DFT results

Q: What does r²SCAN+rVV10 give for Ti₂NbBi (P4/mmm)?
A: The total magnetic moment per atom is 0.00 Bohr magnetons per atom.